monoclinic Cd2Hg3ZnSe3Te3 in Cm / PBEsol / E_mix (ref. Cd5ZnSe3Te3 and Hg5ZnSe3Te3, both Cm) -1.547 meV atom⁻¹